- amorphous gallium-zinc oxide (5:1 Ga:Zn), O atom (of a hydroxyl; neighbours Ga at 2.03 Å (which has 4 O), Ga at 2.10 Å (5 O), Zn at 2.36 Å (5 O); H at 0.981 Å; 0.98 Å from the defect) at interstitial H (charge +1; as a hydroxyl; nearest metals Ga at 2.4 Å, Ga at 2.4 Å, Ga at 2.5 Å, Ga at 2.9 Å and Zn at 3.1 Å): LAK on r²SCAN geometries (remark: such values missed their lab check; a learned potential made the glass) quadrupole coupling C_Q of ¹⁷O 7.09 MHz, field-gradient asymmetry η 0.53
- amorphous indium-zinc oxide (2:1 In:Zn), O atom (bonded to 3 In and 1 Zn; 2.91 Å from the defect) at an O vacancy holding two H (charge 0; as two H on metals; the missing O was bonded to 4 In; nearest metals In at 1.7 Å, In at 2.4 Å, In at 2.4 Å, In at 2.8 Å and Zn at 3.7 Å): LAK on r²SCAN geometries (remark: such values missed their lab check; a learned potential made the glass; includes a lasting rearrangement of the glass) quadrupole coupling C_Q of ¹⁷O 2.74 MHz
- amorphous In-Ga-Zn oxide (In:Ga:Zn = 3:1:1), O atom (bonded to 3 In and 1 Ga; 2.77 Å from the defect) at an O vacancy with one H 3.6 Å away (charge -1; as H on metal; the missing O was bonded to 2 In and 1 Zn; the metals nearest to the vacant site are In at 1.6 Å, In at 2.1 Å, In at 2.2 Å, Zn at 2.6 Å and Zn at 3.1 Å): HSE06 on r²SCAN geometries (remark: such values missed their lab check; a learned potential made the glass; it may ionize in a larger cell; metals trap two of the electrons, and in HSE06 such forms are almost never as stable as charge +1) quadrupole coupling C_Q of ¹⁷O -2.11 MHz
- amorphous Ga2O3, O atom (bonded to 3 Ga at 1.81 to 1.97 Å) (the lower in coupling of 2 such), defect-free, quenched sample 7: LAK on r²SCAN geometries (remark: such values missed their lab check; a learned potential made the glass) quadrupole coupling C_Q of ¹⁷O 4.31 MHz
- amorphous gallium-zinc oxide (2:1 Ga:Zn), O atom (bonded to 3 Ga; 3.29 Å from the defect) at an O vacancy holding two H (charge +2; as one H on metal and a hydroxyl; the missing O was bonded to 2 Ga and 2 Zn; nearest metals Ga at 1.9 Å, Zn at 1.9 Å, Ga at 2.4 Å, Zn at 2.5 Å and Zn at 3.3 Å): HSE06 on r²SCAN geometries (remark: such values missed their lab check; a learned potential made the glass) quadrupole coupling C_Q of ¹⁷O 7.50 MHz
- a-InGaZnO (In:Ga:Zn = 1:4:1), O atom (bonded to 3 Ga; 3.36 Å from the defect) at an O vacancy with one H 2.0 Å away (charge -1; as H on metal; the missing O was bonded to 1 In and 2 Ga; the metals nearest to the vacant site are Ga at 1.5 Å, In at 1.6 Å, Ga at 2.3 Å, Ga at 3.3 Å and Zn at 3.6 Å): LAK on r²SCAN geometries (remark: such values missed their lab check; a learned potential made the glass; metals trap two of the electrons, and in HSE06 such forms are almost never as stable as charge +1) quadrupole coupling C_Q of ¹⁷O 5.21 MHz
- a-InGaZnO (In:Ga:Zn = 4:1:1), O atom (bonded to 1 In, 1 Ga and 2 Zn; 3.61 Å from the defect) at an O vacancy holding one H (charge -1; as H on metal; the missing O was bonded to 2 In, 1 Ga and 1 Zn; nearest metals In at 1.7 Å, Ga at 1.8 Å, Zn at 2.3 Å, In at 2.5 Å and Zn at 3.8 Å): LAK on r²SCAN geometries (remark: such values missed their lab check; a learned potential made the glass; metals trap two of the electrons, and in HSE06 such forms are almost never as stable as charge +1) quadrupole coupling C_Q of ¹⁷O -2.91 MHz
- amorphous indium-gallium oxide (1:2 In:Ga), O atom (bonded to 1 In and 2 Ga; 3.14 Å from the defect) at an O vacancy holding one H (charge -1; as H on metal; the missing O was bonded to 3 Ga; nearest metals Ga at 1.9 Å, Ga at 2.2 Å, Ga at 2.5 Å, Ga at 2.5 Å and Ga at 2.9 Å): LAK on r²SCAN geometries (remark: such values missed their lab check; a learned potential made the glass; metals trap two of the electrons, and in HSE06 such forms are almost never as stable as charge +1; includes a lasting rearrangement of the glass) quadrupole coupling C_Q of ¹⁷O -5.04 MHz